aminated monoclinic HfO2(001), with 3.8 bridging NH2 and 3.8 bridging OH per nm², then modified (added HF: 0.9 per nm²), recoil ejection of F from the surface, F bonded to 2 Hf atoms of the slab and 1.60 Å lower than the highest atom, initial velocity along the outward normal, 1.06 nm² supercell, T = 0 K by r2SCAN molecular dynamics (remark: not checked against measurements) → outward kinetic energy left to the F once it has escaped (estimated after a recoil of 10.74 eV) 1.11 eV
initially bare diamond(100), with symmetric dimers (2×1), then modified (added F: 2.0 per nm²), recoil ejection of F from the surface, 1.01 nm² slab at 0 K, outermost F launched along the outward normal, 1 bond to substrate C by r2SCAN molecular dynamics (remark: not checked against measurements) → outward kinetic energy left to the F once it has escaped (estimated after a recoil of 5.804 eV) 0.26 eV, outward kinetic energy left to the F once it has escaped (estimated after a recoil of 7.356 eV) 1.92 eV